DFT results

ScAsS4 in P-1 was studied in HSE06+D3, where its mean atomic volume equals 23.4 Å³ per atom.
HfZrB4 in P6/mmm was studied in MACE-MPA-0 (machine-learned potential), where its mean atomic volume equals 10.2 Å³ per atom.
Ti6P2O in C2/m, no. 12 was studied in r²SCAN, where its mean atomic volume equals 13.8 Å³ per atom.
Within r²SCAN, ZrTi2Mn in P4/mmm is found to have a mean atomic volume of 16.6 Å³ per atom.
Within PET-OMAD-S+D3(BJ) (machine-learned potential), ZrSe2Cl2 in C2/m, no. 12 is found to have a mean atomic volume of 22.4 Å³ per atom.
HfTi3P5 in Cm, no. 8 was studied in PBEsol, where its mean atomic volume equals 16.8 Å³ per atom.
Within r2SCAN+rVV10, LaMoO4 in I41/amd, no. 141 is found to have a mean atomic volume of 16.1 Å³ per atom.
PbHf2ZrO7 in P21/m was studied in SevenNet-l3i5+D3(BJ) (machine-learned potential), where its mean atomic volume equals 14.7 Å³ per atom.
Within SevenNet-l3i5 (machine-learned potential), GaAl7Sb7As in Pmm2 is found to have a mean atomic volume of 29.5 Å³ per atom.
CuAgZnSnS4 in P21, no. 4 was studied in r2SCAN+SOC, where its mean atomic volume equals 21.4 Å³ per atom.
Within r2SCAN+rVV10, VFe5C2 in P21 (remark: doubtful) is found to have a mean atomic volume of 9.8 Å³ per atom.
Within r²SCAN, bismuth oxysulfide in Pnnm, no. 58 is found to have a mean atomic volume of 18.1 Å³ per atom.